First-principles data

Y2Be2GeO7 (P-421m) was studied in r2SCAN, where its hydrogenic donor ionization energy E_D equals 73.5 meV, its effective donor Bohr radius a_D equals 8.2 Å and its ε_static (point-charge screening) equals 12.1. Within r2SCAN, Mg3Ir5B2 (P4/mbm) is found to have a Wulff shape elongation of 1.18, an ECS flatness of 1, a surface area fraction of the dominant form on the equilibrium crystal shape of 36.2 %, a Wulff-averaged surface energy of 1.97 J m⁻², a formation energy ΔE_f for a 5 nm crystallite of -0.280 eV atom⁻¹ and an ECS sphericity of 0.95. TiPtZn₂ (Fm3̄m) was studied in r2SCAN, where its maximum magnetic moment on an individual atom equals 0.57 μB, its μ_0M_s equals 0.00 T, its modulus of the electron spin polarization P(E_F) equals 0.00 % and its energy of the lowest non-ferromagnetic order relative to the ferromagnetic state equals -10 meV per magnetic atom. Fe₂TiSi (Fm3̄m) was studied in first-order quasi-harmonic phonons in HSE06 (with r²SCAN's k-mesh correction), where its HSE06 volume at 300 K including vibrational effects equals 11.19 A^3/atom and its fraction of the positive contribution to thermal expansion canceled by modes with negative Grüneisen parameters at 300 K (HSE06) equals 0.00 %.